First-principles data

At the PBE0-D3(BJ)//ωB97X-D3(BJ) level, gaseous MoOF3⁻ (triplet, anion of: trifluorooxomolybdenum) (remark: the singlet is spin-contaminated, so the true gap is probably about twice this) shows an electronic energy of the singlet state with respect to the triplet state of 0.30 eV.
According to r2SCAN-D4//ωB97X-D3(BJ), gaseous SbO⁻ (triplet, anion of: antimony monoxide) (remark: the singlet is spin-contaminated, so the true gap is probably about twice this) has an electronic energy of the singlet state with respect to the triplet state of 0.23 eV.
At the B2GP-PLYP-D3(BJ)//ωB97X-D3(BJ) level, gaseous Pd(OH)2 (name: dihydroxopalladium) (remark: the singlet is spin-contaminated, so the true gap is probably about twice this) shows an electronic energy of the singlet state with respect to the triplet state of 0.16 eV.
At the r2SCAN-D4//ωB97X-D3(BJ) level, gaseous Sn(SH)⁻ (triplet, anion of: (sulfanyl)tin) (remark: the singlet is spin-contaminated, so the true gap is probably about twice this) shows an electronic energy of the singlet state with respect to the triplet state of 0.18 eV.
According to ωB97M-V//ωB97X-D3(BJ), gaseous PtOF2 (name: difluorooxoplatinum) (remark: the singlet is spin-contaminated, so the true gap is probably about twice this) has an electronic energy of the singlet state with respect to the triplet state of 0.15 eV.
According to PBE0-D3(BJ)//ωB97X-D3(BJ), gaseous SnMe⁻ (triplet, anion of: methyltin) (remark: the singlet is spin-contaminated, so the true gap is probably about twice this) has an electronic energy of the singlet state with respect to the triplet state of 0.22 eV.
According to PBE0-D3(BJ)//ωB97X-D3(BJ), gaseous RhI (name: rhodium monoiodide) (remark: the singlet is spin-contaminated, so the true gap is probably about twice this) has an electronic energy of the singlet state with respect to the triplet state of 0.34 eV.
At the r2SCAN-D4//ωB97X-D3(BJ) level, gaseous MoCp(CO)⁺ (triplet, cation of: carbonyl(cyclopentadienyl)molybdenum) (remark: the singlet is spin-contaminated, so the true gap is probably about twice this) shows an electronic energy of the singlet state with respect to the triplet state of 0.28 eV.
At the B2GP-PLYP-D3(BJ)//ωB97X-D3(BJ) level, gaseous S2 (name: disulfur) (remark: the singlet is spin-contaminated, so the true gap is probably about twice this) shows an electronic energy of the singlet state with respect to the triplet state of 0.27 eV.
At the ωB97M-V//ωB97X-D3(BJ) level, gaseous TaCl(NH2)⁻ (triplet, anion of: amidochlorotantalum) (remark: the singlet is spin-contaminated, so the true gap is probably about twice this; a ground state's spin is unsure) shows an electronic energy of the singlet state with respect to the triplet state of 0.32 eV.
At the r2SCAN-D4//ωB97X-D3(BJ) level, gaseous Zr(OiPr)⁻ (triplet, anion of: isopropoxozirconium) (remark: the singlet is spin-contaminated, so the true gap is probably about twice this) shows an electronic energy of the singlet state with respect to the triplet state of 0.14 eV.
According to ωB97M-V//ωB97X-D3(BJ), gaseous TaMeCl⁻ (triplet, anion of: chloro(methyl)tantalum) (remark: the singlet is spin-contaminated, so the true gap is probably about twice this; a ground state's spin is unsure) has an electronic energy of the singlet state with respect to the triplet state of 0.32 eV.